When B19 TiPt (Pmma) is calculated with MS2, the calculated band gap is 0.00 eV.
When a film, in (100) orientation, of LaVO3 (about 8 Å thick, with S for the outermost O) is calculated with PBEsol+DMFT, the calculated band gap is 0.00 eV.
When a (11-20) slab of Sn3P4 (R-3m) (4.1 Å film) is calculated with DFT (PBEsol), the calculated band gap is 0.00 eV.
When a (0001) slab of Au2Ga2Sn (P6_3/mmc) (19.1 Å film) is calculated with HISS, the calculated band gap is 0.00 eV.
When a (001) slab of NbFeGe (Pnma) (10.5 Å film) is calculated with HSE03, the calculated band gap is 0.00 eV.
We ran HISS on a (010) slab of WMoGe2Si2 (Amm2) (9.2 Å film) and found that its calculated band gap is 0.00 eV.
We ran HSE06 hybrid DFT on GaAlBSb3 (Imm2) and found that its calculated band gap is 0.60 eV.
When a (010) slab of UCdO4 (Cmmm) (14.1 Å film) is calculated with HSE06 hybrid DFT, the calculated band gap is 3.84 eV.
We ran HSE06+D3(BJ) on HfTaTe2Se2 (P2/m) and found that its calculated band gap is 0.00 eV.
When a (010) slab of Mg2GeSiN4 (Pmn2_1) (11.4 Å film) is calculated with HISS, the calculated band gap is 3.84 eV.
We ran HISS on a (001) slab of VPd (P4/nmm) (11.9 Å film) and found that its calculated band gap is 0.00 eV.
We ran r2SCAN meta-GGA on a (010) slab of Y5ZrN6 (C2/m) (5.1 Å film) and found that its calculated band gap is 0.00 eV.
We ran SG4 on the (110) surface of NiAu2Zn (P4mm) (8.1 Å film) and found that its calculated band gap is 0.00 eV.
We ran HSEsol on a (101) slab of CuSn4 (P4/nbm) (8.6 Å film) and found that its calculated band gap is 0.00 eV.
When a (11-20) slab of RbLi2InCl6 (R-3) (9.6 Å film) is calculated with HSEsol+SOC, the calculated band gap is 4.68 eV.
When a (010) slab of MnBiO4 (Cmmm) (13.5 Å film) is calculated with r2SCAN meta-GGA, the calculated band gap is 0.00 eV.
We ran HSE06 hybrid DFT on Cs2SeCl6 (Fm-3m) and found that its calculated band gap is 3.55 eV.
When a (10-10) slab of rhombohedral GaF3 (4.3 Å film) is calculated with HISS (remark: doubtful: the cells may differ in a second way, such as a distortion that only some of them made, so their differences needn't come from the stated change), the calculated band gap is 8.37 eV. As measured, bulk GaF3 (R-3c) has a band gap of 9.8 eV.
When HfTi2Si2 (P4/mbm) is calculated with HISS, the calculated band gap is 0.00 eV.
When SrMg2Cu2Sn2 (R-3m) is calculated with HSE06 hybrid DFT, the calculated band gap is 0.00 eV.
When Ru2CuAl (P4/mmm) is calculated with BEEF-vdW, the calculated band gap is 0.00 eV.
When a (001) slab of Ti2Sn (Cmcm) (4.4 Å film) is calculated with r2SCAN+D3(BJ), the calculated band gap is 0.00 eV.
When the (0001) surface of Fr2ThI6 (P-3m1) (13.7 Å film) is calculated with GAM, the calculated band gap is 2.45 eV.
When the (010) surface of SiGe (P21/m) (7.8 Å film, hydrogen-capped) is calculated with HSE06 hybrid DFT, the calculated band gap is 1.79 eV. Experiment gives Si0.5Ge0.5 (alloy, amorphous) an optical gap of 1.43 eV (film, hydrogenated a-Si,Ge:H, about 50 at.% Ge, magnetron sputtered, Tauc plot).